Simulation summary

According to HSE06, CaWO4 (P2/c, monoclinic) has a theoretical band gap E_g of 5.07 eV. At the BEEF-vdW against the same mixture relaxed again level, CaAu6Al4 (P-6m2, hexagonal) (compare: mixture) shows a BEEF-vdW energy relative to the mixture of competing phases of 25 meV atom⁻¹. According to r²SCAN+rVV10, In2SbSe (P4/mmm, tetragonal) (face: (0 0 1)) has a γ_(001) for the most stable termination of 0.50 J/m² and a WF of the (001) termination with the lowest surface energy of 4.38 eV. At the HSE06 level, AgMg2GaS4 (Pmn21, orthorhombic) shows a theoretical direct gap E_g^dir of 3.42 eV and a mass per unit volume of 3.30 g cm⁻³. According to r2SCAN, Ta5Ge3B(10-10) surface (P63/mcm, hexagonal) has a surface formation energy of 1.98 J/m². According to r²SCAN+rVV10, orthorhombic SrZrO3(010) surface (Pnma, orthorhombic) (remark: from the mean of two faces 1.6 eV apart; about 1.6 eV more on a face of like energy) has an electron affinity at the semilocal level of 0.93 eV and a semilocal IP of 5.22 eV. According to r2SCAN, VAl (Cmmm) has a maximum on-site magnetic moment of 1.55 μ_B, a magnetization of 0.00 T, an unsigned degree of spin polarisation at E_F of 0.00 % and an energy gain of the FM state over the most stable alternative spin configuration of -58 meV per magnetic atom. According to an optimally tuned hybrid, NdCu3S3 (P-31m) (remark: 4f levels left out) has a theoretical band gap E_g of 1.96 eV. At the r2SCAN level, the (010) surface of Cu2GaTe3 (Imm2) shows a vacuum work function of 5.15 eV. At the r2SCAN level, Nd3IO7 (Cmc21) (no spin) shows an average volume per atom of 15.3 Å^3/atom. At the r2SCAN level, VMnCo4Si2 (R-3m, rhombohedral) shows a degree of elongation of the equilibrium particle shape of 1, a Wulff shape flatness of 1.04, an average surface energy γ_avg of the Wulff particle of 2.46 J/m², an energy of formation of a 5 nm nanocrystal of -0.272 eV/atom and a sphericity Ψ of the equilibrium particle shape of 0.94. According to r²SCAN+rVV10, Tl2TeO2F4 (C2/m, monoclinic) has a magnetic moment per atom of 0.00 Bohr magnetons per atom. At the r2SCAN level, SrAs2O6 (P-31m) shows a mass per unit volume of 4.92 g cm⁻³, an energy relative to the most stable decomposition products of -100 meV atom⁻¹ and a cohesion energy of 4.63 eV/atom. At the r²SCAN+U level, nordenskiöldine (CaSn(BO3)2) shows a magnetic moment per atom of 0.00 Bohr magnetons per atom. At the r2SCAN level, Hf3Os3GeAs2 (P-62m, hexagonal) shows a theoretical band gap E_g of 0.00 eV. According to r2SCAN, Pr2VO4(AsO4) (I-4m2, tetragonal) has a G of 42 GPa and an elastic modulus of 112 GPa. At the HSE06 with spin-orbit coupling level, Y4C7 (P21/c) shows a theoretical band gap E_g of 0.30 eV. At the r2SCAN level, CrZr7O16 (P1, triclinic) (remark: the magnetic order is undecided) shows a maximum on-site magnetic moment of 1.64 μ_B, a magnetization of 0.08 T and an energy gain of the FM state over the most stable alternative spin configuration of 0.0 meV per magnetic atom. According to r2SCAN, Cu3VSe4 (P-43m) has an E_f of -0.58 eV/atom. According to r2SCAN, monoclinic ZrMo2O8 (C2/c, monoclinic) has a mass per unit volume of 4.75 g cm⁻³, an energy relative to the most stable decomposition products of -9 meV atom⁻¹ and a cohesion energy of 6.14 eV/atom. Measurements on ZrMo2O8 (C2/c) find a density of 4.771 g/cm³ (monoclinic, powder, X-ray density, X-ray diffraction). At the r2SCAN level, Sc3HgN (Pm-3m) shows a G of 95 GPa and an elastic modulus of 225 GPa. According to r²SCANh, TlAg7Cd16Ga8S32 (Cm, monoclinic) has a theoretical band gap including spin-orbit coupling of 1.81 eV, a mass per unit volume of 4.75 g cm⁻³ and an energy relative to the most stable decomposition products of 14 meV atom⁻¹. At the r²SCANh level, CaMg7Hg8O16 (C2/m, monoclinic) shows an E_f of -1.70 eV/atom. According to G₀W₀@r²SCAN, with the vacuum from r²SCAN, Ho3GaO6(110) surface (Cmc21, orthorhombic) (remark: 4f levels left out) has an electron affinity χ at the G_0W_0 level of 0.98 eV and a G0W0 ionization potential of the most stable surface of 6.94 eV. At the r²SCAN+rVV10 level, La2AlGe2(100) surface (C2/c, monoclinic) shows a surface formation energy of 0.97 J/m². At the an independent-particle absorption spectrum (r²SCAN, shifted to HSE06's gap) level, In3GaP4 (P-43m, cubic) (gap: HSE06, wavelength: 589, thickness: 500) shows a theoretical energy of the absorption threshold above the fundamental gap of 0.04 eV, a 589 nm refractive index of 3.43 and a birefringence at a wavelength of 589 nm of 0.000. According to r2SCAN, Zr3NiAs2 (Pnma, orthorhombic) has a mass per unit volume of 7.43 g cm⁻³, an energy relative to the most stable decomposition products of 19 meV atom⁻¹, a cohesion energy of 5.62 eV/atom and a density of states at the Fermi level of 0.53 per eV per atom. According to HSE06, SiTeS (P21/c) has a theoretical band gap E_g of 2.70 eV. According to r2SCAN, ScInO3 (Ibca, orthorhombic) has a mass per unit volume of 5.51 g cm⁻³, an energy relative to the most stable decomposition products of 30 meV atom⁻¹ and a cohesion energy of 5.80 eV/atom. At the r2SCAN level, CoNi8Sn2S2 (I-4m2, tetragonal) shows an average volume per atom of 13.0 Å^3/atom. According to r2SCAN, TiMnIr2 (P4/mmm, tetragonal) has an E_f of -0.78 eV/atom. According to r2SCAN, SrNiSi3(100) surface (I4mm, tetragonal) has a r²SCAN adsorption energy of H of -0.294 eV, a r2SCAN-calculated adsorption energy E_ads for CO of -1.53 eV and an E_ads(H) − E_ads(CO) (r²SCAN) of 1.23 eV.